First-principles data

Q: What does mBEEF give for Zr2Pd9Al (P4/mmm)?
A: The near-Fermi-level density of states (DOS, window half-width ≈ 0.4 eV) is 0.369 states/eV per atom.

Task: estimate the PBEsol result for Hf substituting for Ti (6-fold site) in Ti3VTe6 (R-3) (1 in 12).
Answer: near-Fermi-level density of states (DOS, window half-width ≈ 0.4 eV) 0.707 states/eV per atom, degree of spin polarisation around EF 11.30 %, net magnetic moment of the simulation cell (spin only) 7.036 Bohr magnetons and maximum site-projected spin moment 1.735 Bohr magnetons

Q: What does AM05 give for Sr2CaIr (Pnma)?
A: The near-Fermi-level density of states (DOS, window half-width ≈ 0.4 eV) is 0.557 states/eV per atom.

Q: What does rMS-RPBEl give for Ca2MgHf9N3 (P-3m1)?
A: The near-Fermi-level density of states (DOS, window half-width ≈ 0.4 eV) is 0.676 states/eV per atom.

Task: estimate the HSE12s result for a neutral Ga vacancy (site 2 of 3) in Ca2Zn3Ga4Sn (P-4m2) (30-atom cell).
Answer: near-Fermi-level density of states (DOS, window half-width ≈ 0.4 eV) 0.241 states/eV per atom

Q: What does r²SCAN+SOC give for TaW2Mo (Imm2)?
A: The near-Fermi-level density of states (DOS, window half-width ≈ 0.4 eV) is 0.390 states/eV per atom.

Task: estimate the PBEsol result for MnFe5Sn2 (Amm2).
Answer: near-Fermi-level density of states (DOS, window half-width ≈ 0.4 eV) 0.779 states/eV per atom, degree of spin polarisation around EF -7.56 %, maximum site-projected spin moment 2.290 Bohr magnetons and energy relative to the composition-weighted average of Mn3Sn and Fe3Sn in their P63/mmc forms -5.542 meV/atom

Task: estimate the r²SCAN-L result for IrCu2Al3 (P4/mmm).
Answer: near-Fermi-level density of states (DOS, window half-width ≈ 0.4 eV) 0.317 states/eV per atom

Task: estimate the PBEsol result for a neutral Te vacancy (VTe) (next to 3 Cu and 1 Mn) in SrCuMnTe3 (P2_1/m) (24-site supercell).
Answer: near-Fermi-level density of states (DOS, window half-width ≈ 0.4 eV) 0.454 states/eV per atom, degree of spin polarisation around EF 57.70 %, net magnetic moment of the simulation cell (spin only) 16.04 Bohr magnetons and maximum site-projected spin moment 3.962 Bohr magnetons

Task: estimate the PBEsol result for Hf3Ga3AlTl5 (F222).
Answer: near-Fermi-level density of states (DOS, window half-width ≈ 0.4 eV) 0.333 states/eV per atom and energy relative to the composition-weighted average of HfGaAl2 and HfGaTl2 in their I4/mmm forms 7.381 meV/atom

Q: What does r²SCAN+D3(BJ)+SOC give for YTi2Rh2 (I4/mmm)?
A: The near-Fermi-level density of states (DOS, window half-width ≈ 0.4 eV) is 0.868 states/eV per atom.

Q: What does PBEsol give for Ru replacing Co (RuCo) (site 1 of 2) in Ti6Co7Al16 (Fm-3m) (substituted fraction x = 1/7)?
A: The near-Fermi-level density of states (DOS, window half-width ≈ 0.4 eV) is 0.781 states/eV per atom, the degree of spin polarisation around EF is -3.29 %, the net magnetic moment of the simulation cell (spin only) is 1.185 Bohr magnetons and the maximum site-projected spin moment is 0.102 Bohr magnetons.

Task: estimate the r²SCAN+rVV10 result for Mg3NiPd2Ga3 (P-62m) (remark: doubtful).
Answer: near-Fermi-level density of states (DOS, window half-width ≈ 0.4 eV) 0.376 states/eV per atom

Task: estimate the SCAN+rVV10 result for a neutral Hf vacancy in ScHf3N4 (Pm-3m) (32-atom cell).
Answer: near-Fermi-level density of states (DOS, window half-width ≈ 0.4 eV) 0.221 states/eV per atom

Q: What does r2SCAN give for Hf2ZrW3N6 (P3)?
A: The near-Fermi-level density of states (DOS, window half-width ≈ 0.4 eV) is 0.155 states/eV per atom and the energy relative to the composition-weighted average of HfWN2 and ZrWN2 in their P-6 forms is 2.465 meV/atom.

Task: estimate the PBEsol result for a neutral Sb vacancy in GaSb (R-3m) (28-atom cell).
Answer: near-Fermi-level density of states (DOS, window half-width ≈ 0.4 eV) 0.185 states/eV per atom